According to transition-state theory on r2SCAN+rVV10, the reaction Hf(MeCp)2Me2 → C14H19Hf* + H* (by C-H scission; Hf(MeCp)2Me2 = dimethylbis(methylcyclopentadienyl)hafnium) at a full inhibitor layer of bis(dimethylamino)dimethylsilane (bound by SiMe2(NMe2)2 → SiC4H12N* + C2H6N*; 1.3 per nm²) on bare W(110) (1.48 nm² cell, gas at 10 Pa) (remark: not checked against measurements; the inhibitors move aside, over an unknown barrier; with estimated vibrations) has a Arrhenius activation energy of the reaction from the adsorbed state (250 °C) of 1.16 eV, a log10 of the prefactor of the reaction from the adsorbed state in s⁻¹ (250 °C) of 11.3, a log10 of the rate constant of the reaction from the adsorbed state in s⁻¹ (250 °C) of 0.1, a log10 of the reverse rate constant in s⁻¹ (250 °C) of 4.5 and a log10 of the reaction probability per collision (250 °C) of -12.6.
At the transition-state theory on rev-vdW-DF2//r2SCAN+rVV10 level, the reaction Ru(tmm)(CO)3 → Ru(tmm)(CO)2* + CO* (Ru(tmm)(CO)3 = tricarbonyl(trimethylenemethane)ruthenium) at a full inhibitor layer of 1,3-diisopropylimidazol-2-ylidene (bound by IiPr → C9H15N2* + ½ H2; 1.7 per nm²) on clean TiN(100) (1.78 nm² supercell, gas pressure 10 Pa) (remark: not checked against measurements; from a constrained structure, not a true saddle; its electronic state is in doubt; with estimated vibrations) shows a Arrhenius activation energy of the reaction from the adsorbed state (250 °C) of 1.20 eV, a log10 of the rate constant of the reaction from the adsorbed state in s⁻¹ (250 °C) of 1.5, a log10 of the reverse rate constant in s⁻¹ (250 °C) of 7.8 and a log10 of the forward rate per site in s⁻¹, ignoring the reverse reaction (250 °C) of -7.2.
At the transition-state theory on HSE06-D3(BJ)//r2SCAN+rVV10 level, the reaction O-H* + B2H6 → O-B2H5* + H2 on amorphous HfO2 with 6.7 OH per nm² (1.19 nm² cell, gas at 10 Pa) (remark: r2SCAN+rVV10 missed its lab check on sticking probabilities; a lower path may exist; one patch of a glass that a learned potential made; other bonds change too) shows a Arrhenius activation energy of the reaction from the adsorbed state (250 °C) of 0.73 eV, a log10 of the rate constant of the reaction from the adsorbed state in s⁻¹ (250 °C) of 3.8, a log10 of the reverse rate constant in s⁻¹ (250 °C) of 2.3 and a log10 of the reaction probability per collision (250 °C) of -6.4.
According to transition-state theory on rev-vdW-DF2//r2SCAN+rVV10, the reaction C2H2N3* + H2O → triazole + OH* at a full inhibitor layer of 1,2,4-triazole (bound by triazole → C2H2N3* + ½ H2; 5.4 per nm²) on clean Cu(111) (1.48 nm² supercell, gas pressure 10 Pa) (remark: r2SCAN+rVV10 missed its lab check on layers' densities and losses; an upper limit; from a constrained structure, not a true saddle; includes a rearrangement of the surface; other bonds change too; with estimated vibrations) has a Arrhenius activation energy of the reaction from the adsorbed state (250 °C) of 0.26 eV and a log10 of the rate constant of the reaction from the adsorbed state in s⁻¹ (250 °C) of 12.9.
At the transition-state theory on rev-vdW-DF2//r2SCAN+rVV10 level, the reaction O-H* + SiHCl3 → O-SiHCl2* + HCl on amorphous SiO2 with 4.1 OH per 100 Å² of surface (1.45 nm² supercell, gas pressure 10 Pa) (remark: this method missed its lab check on sticking probabilities; a lower path may exist; one patch of a glass that a learned potential made; the adsorbed and transition states count from slightly different forms of the surface; the reference surface relaxed to a lower form; the slab has a lower form) shows a Arrhenius activation energy of the reaction from the adsorbed state (250 °C) of 0.86 eV and a log10 of the rate constant of the reaction from the adsorbed state in s⁻¹ (250 °C) of 2.7.
According to transition-state theory on rev-vdW-DF2//r2SCAN+rVV10, the reaction RuCp2 → C10H9Ru* + H* (by C-H scission; RuCp2 = bis(cyclopentadienyl)ruthenium) at a full inhibitor layer of ethanol (bound by EtOH → C2H5O* + ½ H2; 5.7 per nm²) on clean Ru(0001) (1.57 nm² supercell, gas pressure 10 Pa) (remark: not checked against measurements; an unconfirmed saddle; the inhibitors move aside, over an unknown barrier; with estimated vibrations) has a Arrhenius activation energy of the reaction from the adsorbed state (250 °C) of 1.15 eV and a log10 of the rate constant of the reaction from the adsorbed state in s⁻¹ (250 °C) of 1.0.